DFT results

α-cristobalite SiO2(101) surface with a single-silanol density of 4.9 nm⁻², reaction O-GeMe3* + O3 → O-GeMe2(OOOMe)* (oxidant's insertion; following O-H* + GeMe4 → O-GeMe3* + CH4; the grafted Ge is bonded to one O of the surface), A = 1.63 nm² per surface cell; transition-state theory on HSE06-D3(BJ)//r2SCAN+rVV10 (remark: not checked against measurements; one determinant describes ozone poorly); log10 of the rate of crossing the barrier in s⁻¹ (from the gas at 1 Torr, per free site, 100 °C): -12.0; log10 of the rate of crossing the barrier in s⁻¹ (from the gas at 1 Torr, per free site, 200 °C): -9.1; log10 of the rate of crossing the barrier in s⁻¹ (from the gas at 1 Torr, per free site, 300 °C): -7.2; log10 of the rate of crossing the barrier in s⁻¹ (from the gas at 1 Torr, per free site, 400 °C): -5.8; log10 of the rate constant of crossing the barrier in s⁻¹ (from the adsorbed state, 100 °C): -4.1; log10 of the rate constant of crossing the barrier in s⁻¹ (from the adsorbed state, 200 °C): -0.9
hydroxylated monoclinic HfO2 (-111) facet with 2.3 terminal OH and 2.3 μ-OH groups per nm², N atom (in C4H12GaN2; bonded to 2 C and Ga, and to Hf of the surface; one of 2 alike) of the adsorbed product of the step O-H* + Ga(NMe2)3 → O-Ga(NMe2)2* + HNMe2, 0.76 nm⁻² coverage; HSE06 ΔSCF on r2SCAN+rVV10 geometries (remark: its lab check passed, but had no case like this; the product may have lower forms); core-level N 1s binding energy (from the vacuum level of the adsorbate-free surface, calibrated to one measured line): 403.68 eV